crystal; symmetry; case; functional; remark; result
gas-phase dissociative electron attachment e⁻ + Sb(SiMe3)Cl2 → Sb(SiMe3)Cl + Cl⁻; -; -; PBE0-D3(BJ)//ωB97X-D3(BJ); not checked against measurements; reaction threshold energy from thermochemistry at 0 K -0.16 eV
P42/nmc tetragonal ZrO2 containing 6.25% barium and 12.5% tantalum on the metal sites; -; cell and ions relaxed to zero stress, single Zr26Ta4Ba2O64 SQS cell; HSE06 on r²SCAN+rVV10 geometries; "the same calculation in r2SCAN+rVV10 missed its lab check; the tetragonal cell is distorted, and is tetragonal only on average"; ΔE vs. Pca2_1 -19.5 meV per formula unit
Mo; Im-3m; Mg-N pair (Mg on Mo's site and interstitial N), 108-site supercell, pair separation 1.91 Å, 4 common host neighbors, N coordinated by 5 Mo; r2SCAN; -; "change in total relaxation volume on association of the two defects -2.4 Å^3; maximum displacement d_max of the host atoms 0.32 angstrom; q_Bader(Mg) 1.52 e; d_min(Mg-Mo) 2.64 angstrom; displacement of Mg from the ideal lattice site 0.36 angstrom; q_Bader(N) -1.58 e"
aqueous-phase scission of the indium–oxygen bond in In(OH)2(H2O)-OIn(OH)2(H2O) (a molecular model for In2O3) by the HF2⁻ ion; -; 3 additional explicit water molecules, 1 M etchant, pathway in which the metal first binds the incoming group; ωB97M-V/C-PCM//B3LYP-D4; "this method missed its lab check; includes the metal's uptake of water; the metal may hold too few waters; forms with a further bridge, which can be much lower, were left out"; "Gibbs energy change ΔG for forming the prereaction complex from the separated reactants at 25 °C -87.5 kJ/mol; Gibbs energy at 25 °C of transition state 1 (In–F formation with In–O scission) with respect to the infinitely separated reactants -60.9 kJ/mol; relative free energy ΔG of IM1 at 25 °C (bond still intact, new ligand other than water at the metal centre, separated reactants taken as zero) -107.8 kJ/mol"
alpha-quartz GeO2; P3121; vacancy of O, net spin 1 μB at charge +1 and 0 μB at charge 0, in a metastable form at charge 0; DD-r²SCAN; "one charge is never the lowest (negative U); such values missed their lab check"; "emission FWHM at 0 K for electron capture in charge state +1 0.53 eV; luminescence band width at 0 K for capture of a hole by the defect with charge 0 0.54 eV"
InGaZnO4; P2/m; interstitial hydrogen paired with a nitrogen dopant on an oxygen site, ordered-cation cell, O site, neighbours 2 Ga + 2 Zn, d_avg = 2.03 Å, M = 1 μB (q = +3), M = 0 μB (q = +2), metastable at q = +2; HISS; "one charge is never the lowest (negative U); the pair isn't bound at some charges; this method missed its lab check"; "(3+/2+) CTL above the VBM 1.56 eV; (3+/2+) CTL below the CBM 2.49 eV"
bare Ru(0001); -; ordered monolayer of the carboxylic acid C12H25NO2 (R-COOH → RCOO* + ½ H2, R = 11-aminoundecyl), 5.29 molecules per nm², 1 per cell; BEEF-vdW on rev-vdW-DF2 geometries; not checked against measurements; "per-molecule reaction energy ΔEr (from the uncoated surface and gaseous reactant, ΔEr < 0 favorable) -1.88 eV; Φ_bare 5.23 eV"
free-standing (110) slab of tetragonal (P42/nmc) ZrO2 with 6 cation layers; -; indexed with a = 3.6 Å, b = 3.6 Å, c = 5.2 Å, coverage of 1 HCl per 26 Å² on each surface; r²SCAN+rVV10; "not checked against measurements; it may have no barrier to the lower form; sensitive to the arrangement of H; only metastable; the k-mesh can miss a band edge"; "ionisation energy I measured to the upper of the slab's two vacuum levels 7.23 eV; ionisation potential referenced to the lower of the two faces' vacuum levels 7.10 eV; electron affinity χ on the side with the higher vacuum level 3.34 eV; electron affinity Eea of the termination with the lower vacuum energy 3.21 eV; computed band-gap energy (counting any surface states) 3.89 eV"
surface reaction Cu(CF2C(O)CHC(CF3)O)(ad) → Cu(ad) + CF2C(O)CHC(CF3)O(ad) on Al/Cu-terminated η2-CuAl (001) in the b < c < a axis convention; -; -; harmonic transition-state theory on RPBE//rev-vdW-DF2; DFT didn't follow the whole path; "log10 of the forward rate coefficient in s⁻¹ at 200 °C 8.8; log10 of the forward rate coefficient in s⁻¹ at 300 °C 9.5; log10 of the forward rate coefficient in s⁻¹ at 400 °C 10.0; log10 kb (s⁻¹ per site, unit coverages) at 300 °C 6.0"
a-InGaZnO (In:Ga:Zn = 10:1:1); -; "In atom (bonded to 6 O; 3.75 Å from the defect) at an O vacancy (charge +2; the missing O was bonded to 2 In and 1 Ga; nearest metals Ga at 1.3 Å, In at 2.4 Å, In at 2.5 Å, Zn at 2.9 Å and In at 3.3 Å)"; r2SCAN; "such values missed their lab check, which had only other elements; a learned potential made the glass; includes a lasting rearrangement of the glass; the sign means little, as η is near 1"; "nuclear quadrupole interaction constant C_Q(¹¹⁵In) -219 MHz; electric-field-gradient (EFG) asymmetry η 0.90"
Si(110) surface with H termination; -; reaction H* + H* → H2(g) (recombinative desorption) at two top atoms that face each other across a trough (Si-H and Si-H), 1.25 nm² supercell; r²SCAN+rVV10; this method missed its lab check on barriers; "activation barrier 2.37 eV; Ea,rev (from adsorbed products) 0.11 eV"
a Ga dangling bond (backed by three N) with added NH2 near the interface of Al2O3 on Al0.25Ga0.75N(0001); -; 0.8 Å into the Al0.25Ga0.75N from interface 1, the Ga face, (0001), of Al0.25Ga0.75N against Al2O3; r2SCAN; "one site in one model; a metastable level in HSE06; the glass itself may hold the carrier; a lower structure may be missing; the passivant also bonds to other atoms; its depth differs with its charge; the same calculation in HSE06 missed its lab check"; ε(+1/0) − E_VBM, Al0.25Ga0.75N 0.24 eV
clean GaN(10-10); -; reaction N2H4 → NHNH2* + H* (dissociative adsorption), 0.99 nm² supercell; transition-state theory on ωB97M-V//r²SCAN+rVV10; r2SCAN+rVV10 missed its lab check on barriers; "log k (base 10, s⁻¹) referenced to the adsorbed state, T = 100 °C 11.2; log k (base 10, s⁻¹) referenced to the adsorbed state, T = 200 °C 11.6; log k (base 10, s⁻¹) referenced to the adsorbed state, T = 300 °C 11.8; log k (base 10, s⁻¹) referenced to the adsorbed state, T = 400 °C 12.0"
the reaction Ir(EtCp)(cod)* + O* → Ir(cyclo[CCH2CH2CHCHCH2CH2CH])(EtCp)* + OH* on Ir(100); -; cod: 1,5-cyclooctadiene; RPBE//rev-vdW-DF2; "this method puts whole depositions too far uphill; an adsorbate's ring lies on the surface, and has nearly left its metal"; reaction energy with each species adsorbed separately -1.82 eV
clean TiN(100); -; C atom (bonded to 3 H and C) of intact adsorbed HNEtMe, at a coverage of 0.86/nm²; r²SCAN ΔSCF on r²SCAN+rVV10 geometries; not checked against measurements; initial-state part of the C 1s shift (relative to C bonded to 3 H and C in gaseous HNEtMe, after adding the adsorbate-free surface's work function) 0.81 eV
HfZrO4; Pc; interstitial hydrogen paired with a magnesium dopant on a hafnium site, spin state with total moment 1 μB for defect charge +2 and 0 μB for defect charge +1, metastable form of the defect at charge +1; HSE06; "the host also self-traps holes; such barriers missed their lab check, and real ones can be far lower"; classical h⁺ capture barrier (CCD curve crossing, q_initial = +1) 0.10 eV
protolytic elimination of CH4 from BF2CH3 + HF to form BF3 in the gas phase; -; -; PBE0-D3(BJ)//ωB97X-D3(BJ); the same calculation in ωB97M-V missed its lab check on activation energies; enthalpy barrier at 298 K with respect to the free reactants on the singlet potential energy surface 92.6 kJ/mol
Ti–O bond cleavage in Ti(OH)3-OTi(OH)3 (a cluster model of TiO2) by HBr in aqueous solution; -; 1 M pre-complexed etchant, +3 explicit H2O, new metal-ligand bond forms first; PBE0-D3(BJ)/SMD//B3LYP-D4; "this method missed its lab check; no saddle was found, so a constrained structure stands in for it; includes the metal's uptake of water; the metal may hold too few waters; forms with a further bridge, which can be much lower, were left out"; Gibbs free energy of TS2 (Ti–O bond cleavage) relative to the separated reactants at 25 °C 26.8 kJ/mol
β-Ga2O3; C2/m; Hf on Ga's site next to interstitial H, charge 0, on the Ga site with 6 O at 1.94 to 2.07 Å, atom: O with 2 Ga at 1.86 to 1.87 Å and 1 Hf at 2.05 Å, 2.1 Å from the defect; r²SCAN ΔSCF; such values missed their lab check; "O 1s XPS chemical shift vs. the equivalent site in the defect-free crystal 0.27 eV; O 1s core-level binding energy shift relative to the average over O sites in the perfect crystal 0.39 eV; initial-state O 1s binding-energy shift with respect to the corresponding site in the pristine crystal 0.32 eV; final-state term of the O 1s CLS (referenced to the equivalent site in the defect-free bulk) -0.05 eV"
reactant complex of the gas-phase protolysis Cu(P(CH3)3)(acac) + HCOOH → Cu(P(CH3)3)(HCOO) + Hacac; -; "singlet; Hacac: acetylacetone (enol), acac: acetylacetonate"; ωB97M-V//ωB97X-D3(BJ); not checked against measurements; enthalpy minus the summed enthalpies of the isolated reactants, all at 298 K -64.7 kJ/mol
amorphous Al2O3 with 7.2 OH groups/nm²; -; "surface Al atom (bonded to 5 O, and to O of the adsorbate; 1.9 Å below the adsorbate-free surface's top heavy atom) beside intact adsorbed Hf(OEt)4, at a coverage of 0.45/nm²"; r²SCAN ΔSCF on r²SCAN+rVV10 geometries; "its lab check passed, but had no case like this; one small patch, and a learned potential made the glass; the surface is metastable, as it has a lower form; its calibration, in a metal, may not carry over; a bond of the surface opens"; Al 2p3/2 binding energy (referenced to the vacuum level of the adsorbate-free surface, calibrated to one measured line) 79.38 eV
amorphous In-Ga-Zn oxide (In:Ga:Zn = 1:2:1); -; O atom (bonded to 1 In, 1 Ga and 1 Zn at 1.82 to 2.11 Å), defect-free, quenched sample 8; r²SCAN with semicore states; "such values missed their lab check; a learned potential made the glass"; ¹⁷O QCC (C_Q) 4.28 MHz
Al3Ir; P63/mmc; free-standing 0.79 nm diameter [10-10] nanowire, 24 atoms per repeat, as Al18Ir6; r2SCAN; -; density of states at the Fermi level 0.436 states/(eV atom)
elementary step NH2* → NH* + H* on NH-precovered Rh(211) (9.4 NH/nm²); -; supercell area of 1.07 nm²; RPBE//rev-vdW-DF2; -; "ETS − EIS, with the adsorbed reactant as initial state 1.76 eV; reverse activation barrier from the separately adsorbed products 0.81 eV; change in transition-state energy from the clean surface, with both energies relative to the gas 1.36 eV"
Al on Si's site with added H near the interface of nitrided SiO2 on 4H-SiC(11-20); -; Δz = 2.1 Å into 4H-SiC from interface 1; HISS; "one site in one model; one charge is only metastable; its depth differs with its charge; the same calculation in HSE06 missed its lab check"; ε(0/-2) − E_VBM, 4H-SiC 3.98 eV
In-site vacancy near the interface of HfO2 atop In-terminated InAs(001); -; 0.2 Å in from the HfO2-covered, cation-terminated bottom (001) surface of InAs, interface 2, site coordinated to 2 As and 3 O; HSE06; "one site in one model; the defect moves or rebonds away from this site"; "M_tot (spin) for charge state +1 0.00 μ_B; shortest interatomic distance across the vacant site, O-As, for charge state q = +1 1.80 angstrom"
interstitial-type O defect near the boundary of a SiO2 layer on Si3N4; -; 5.8 Å from interface 1 on the a-SiO2 side, q = 0: 1 O + 1 Si neighbours, q = -2: 2 Si neighbours; HSE06; "one site in one model; a metastable level; its depth differs with its charge; this method missed its lab check"; "Et − Ev (0/-1), a-Si3N4 1.23 eV; CTL (0/-1) depth below the a-Si3N4 CBM 3.22 eV; Et − Ev (0/-1), a-SiO2 3.61 eV; CTL (0/-1) depth below the a-SiO2 CBM 3.86 eV"
splitting of the Si–Si bond of the SiGe model cluster Si(OH)3-Si(GeH3)3 in water with HF2⁻ as the etching species; -; with 3 extra explicit water molecules and 1 M etchant, via an associative route; ωB97M-V/C-PCM//B3LYP-D4; this method missed its lab check; "Gibbs energy change ΔG for forming the prereaction complex from the separated reactants at 25 °C 14.4 kJ/mol; Gibbs energy of activation Δ‡G for TS1 measured from the isolated reactants (formation of the Si-F bond, 25 °C) 51.7 kJ/mol; relative free energy ΔG of the adduct IM1 at 25 °C (separated reactants taken as zero) 25.1 kJ/mol; ΔG(IM2) relative to isolated reactants (bond cleaved, new group on central atom, T = 25 °C) 3.8 kJ/mol; ΔG(TS3, 2 H transfers) vs. separated reactants at 25 °C 25.5 kJ/mol; relative Gibbs energy of the post-reaction complex (25 °C, separated reactants as zero) -79.1 kJ/mol"
amorphous gallium zinc oxide with an atomic Ga:Zn ratio of 2:1; -; "O atom (neighbours Ga at 1.83 Å (which has 4 O), Ga at 1.88 Å (4 O), Zn at 2.06 Å (4 O); 2.06 Å from the defect) at an O vacancy (charge +2; the missing O was bonded to 3 Ga; nearest metals Ga at 2.1 Å, Ga at 2.1 Å, Ga at 2.6 Å, Ga at 2.8 Å and Zn at 2.9 Å)"; r2SCAN; "not checked against measurements; a learned potential made the glass; without the cell's charged background, about 0.2 eV higher per unit of positive charge; with the core hole its sign may differ"; "O 1s binding energy shift in the initial-state approximation, relative to the O mean in the pristine film 0.42 eV; initial-state oxygen 1s core-electron binding energy minus that of the same atom without the defect 0.76 eV"
near-interface interstitial H atom in the SiO2-on-GaN(1-100) stack; -; on the a-SiO2 side, 3.5 Å from interface 2, bonds: 1 O at charge +1, 1 Si at charge -1; r2SCAN; "one site in one model; shallow levels aren't counted; its depth differs with its charge"; "stable charge state q at EF = EV (GaN) 1 e; stable charge state at the CBM of GaN -1 e"
a-GeSe; -; one H2O molecule, guest stationary in the most stable position of one cell, its centre 1.11 Å from the nearest atom of the empty glass, nearest guest–host pair O–Ge at 2.00 Å; r²SCAN+rVV10; a learned potential made the glass; "highest harmonic normal-mode frequency of the gas species with the glass network fixed 3560 1/cm; 2nd highest harmonic vibrational wavenumber of the guest in the rigid glass 2860 1/cm; ω_harm of the guest (3rd highest mode, fixed host) 1490 1/cm; 4th highest guest harmonic frequency in the frozen-host approximation 810 1/cm; 5th highest guest harmonic frequency in the frozen-host approximation 590 1/cm; 6th highest guest harmonic frequency in the frozen-host approximation 380 1/cm"
gas-phase reaction HfI4 + SiCl(OSiH3)3 → HfClI3 + SiI(OSiH3)3; -; "second reactant: a molecular model of a chloride; surface modeled: silica"; transition-state theory with Eckart tunneling on PW6B95-D3(BJ)//ωB97X-D3(BJ); "not checked against measurements; another of the model's groups binds in the highest saddle, which may lie too low"; "log10 of the bimolecular rate constant in cm³/(molecule·s) at 100 °C (high-pressure limit) -23.2; log10 of the bimolecular rate constant in cm³/(molecule·s) at 200 °C (high-pressure limit) -21.9; log10 of the bimolecular rate constant in cm³/(molecule·s) at 300 °C (high-pressure limit) -20.9; log10 of the bimolecular rate constant in cm³/(molecule·s) at 400 °C (high-pressure limit) -20.2"